Computed values

ZB GaAs, beryllium at the gallium position neighboring a vacant arsenic site, charge -1, spin 1/2, about Cs symmetry, nucleus: As with 4 Ga at 2.44 to 2.52 Å, 5.95 Å from the atom with the most spin, mean of 2 alike; HSE (remark: this charge is never the stable one); quadrupole coupling constant e²qQ/h of ⁷⁵As: 24.8 MHz; asymmetry parameter η: 0.69; spin density integrated over the atom's Voronoi cell: 0.026 electrons; N$_s$↑ − N$_s$↓ in the atom's PAW sphere: 0.005 electrons; p-orbital spin population in the atom's PAW sphere: 0.011 electrons
rutile GeO$_2$, arsenic at the germanium position neighboring arsenic at the germanium position, charge +1, spin 1/2, about C2v symmetry, nucleus: As with 6 O at 1.81 to 1.87 Å, part of the defect, 2.95 Å from the atom with the most spin; DD-PBE0 on HSE06 geometries (remark: this charge is never the stable one); quadrupole coupling constant e²qQ/h of ⁷⁵As: 42.0 MHz; spin density integrated over the atom's Voronoi cell: 0.016 electrons